Computed values

Mn2InGa (P4/mmm) | AM05 | density of states within about 0.2 eV of the Fermi level 0.476 states/eV per atom | mean Fermi velocity 3.924 10⁵ m/s | spin polarisation near the Fermi level -25.78 % | largest spin moment on one atom 2.496 μB
tetragonal ScRuCo2C (P4/mmm, No. 123) | WC | density of states within about 0.2 eV of the Fermi level 0.419 states/eV per atom | spin polarisation near the Fermi level -42.52 % | largest spin moment on one atom 0.529 μB